First-principles data

Compound, Space group, System, Functional, Remark, Result, observed
Hf2Mn3CuBi3, P63/mcm, -, DFT-PBE, -, largest single-site spin moment (m_max) 3.480 μ_B, -
wurtzite aluminum nitride, -, -, GW (G0W0@PBE), -, calculated lowest direct band-gap energy E_dir 5.602 eV, "band gap 6.2 eV (2H, 300 K)"
NaCl-type gadolinium nitride, -, -, PET-OMat-S (machine-learned potential), without LO-TO splitting, top zone-centre optical mode 71 cm^-1, -
ordered Al0.5Ga0.5F3, R-3, under biaxial strain of +2.25% in the (0001) plane, PBE+D3, -, E(ε) − E(0) 1.983 meV atom⁻¹; direction-averaged in-plane stress σ_ip (positive for tension) 1.214 GPa, -
FeCo2CSn, P4/mmm, -, DFT-PBE, -, formation energy from the elements 0.0 eV/atom, -
MgCdHF3, Cmcm, +1.5% biaxial strain in the (001) plane, DFT-PBEsol, -, length of lattice vector a 7.031 Å; lattice constant b 6.579 Å; lattice constant c 6.556 Å; ρ 4.266 g/cm^3; mean nearest-neighbour distance 1.914 Å; shortest center-to-vertex distance in the H coordination polyhedron 1.793 Å, -
Li2PbHfSe4, Pmm2, -, PET-OMat-S (machine-learned potential), -, formation energy from the elements -1.0 eV/atom, -
NbW3S2Se6, P3m1, under biaxial strain of +2.4% in the (0001) plane, r2SCAN+rVV10, -, DOS within ~0.4 eV of E_F 0.212 states/eV per atom, -
Pb2MgS2Se, P3m1, -, PET-OMAD-S (machine-learned potential), -, formation energy from the elements -0.8 eV/atom, -
ordered Ga0.75Al0.25N, P-43m, uniaxially strained by -0.5% along [111], DFT-PBE, -, "E(ε) − E(0) 0.341 meV atom⁻¹; σ (uniaxial, tension positive) -1.779 GPa", -
ordered Sn0.125Ge0.875, P3m1, -, DFT-PBE, -, formation energy from the elements 0.0 eV/atom, -
HfTiSe4, I-4m2, at 5 GPa, DFT-PBEsol, -, average volume per atom 21 Å^3/atom, -
Heusler TiNi2In, -, "+1.5% equibiaxial strain in (001), other strain components zero", DFT-r2SCAN, -, DOS within ~0.2 eV of E_F 0.847 states/eV per atom; average Fermi velocity 2.981 10⁵ m/s; E(ε) − E(0) 6.098 meV atom⁻¹; direction-averaged in-plane stress σ_ip (positive for tension) 4.867 GPa, -
Al2Cu, C2/m, under biaxial strain of -1% in the (001) plane, EAM (force field), -, E(ε) − E(0) 2.990 meV atom⁻¹; direction-averaged in-plane stress σ_ip (positive for tension) -3.597 GPa, -
Mo3ReS8, Pmm2, under biaxial strain of -4.5% in the (010) plane, PBE+D3(BJ), -, length of lattice vector a 2.991 Å; lattice constant b 12.28 Å; lattice constant c 5.203 Å; ρ 6.351 g/cm^3; mean nearest-neighbour distance 2.376 Å; shortest center-to-vertex distance in the Mo coordination polyhedron 2.372 Å, -
KTiHf2O6, Fm-3m, -, MACE-MPA-0 (machine-learned potential), -, formation energy from the elements -2.7 eV/atom, -
SnSi5Ge6, P3m1, under biaxial strain of -3% in the (0001) plane, DFT-HSE06, -, calculated energy band gap 0.0 eV, -
CdZnSnO4, Imma, uniaxially strained by -1.5% along [100], DFT (LDA), -, average volume per atom 12 Å^3/atom, -
MgNiO2, C2/m, +0.75% biaxial strain in the (001) plane, PET-OMat-S (machine-learned potential), -, average volume per atom 10 Å^3/atom, -
CrTaSe4, -, nanosheet, RPBE, -, DOS within ~0.2 eV of E_F 0.311 states/eV per atom; spin polarisation near the Fermi level 6.34 %; largest single-site spin moment (m_max) 2.919 μ_B, -
iron(III) sulfide, R-3c, uniaxially strained by +1.5% along [0001], DFT-PBEsol, -, average volume per atom 13 Å^3/atom, -
3C-silicon carbide, F-43m, under biaxial strain of +0.5% in the (001) plane, PBE+D3(BJ), -, average electronic part of the relative permittivity 6.963; long-wavelength index of refraction (isotropic average) 2.639; birefringence (n_e − n_o) -0.006, "unstrained SiC (3C, F-43m): electronic permittivity 6.52, refractive index 2.6916 (at 498 nm); unstrained SiC (α (4H or 6H)): size of the birefringence 0.043 (single crystal, at 589 nm)"
GaAl3P3As, R3m, -, r2SCAN+D3(BJ), -, calculated lowest direct band-gap energy E_dir 2.237 eV, -
Cd5ZnS3Se3, P3m1, under biaxial strain of -1% in the (0001) plane, DFT (LDA), -, E(ε) − E(0) 1.633 meV atom⁻¹; direction-averaged in-plane stress σ_ip (positive for tension) -0.973 GPa, -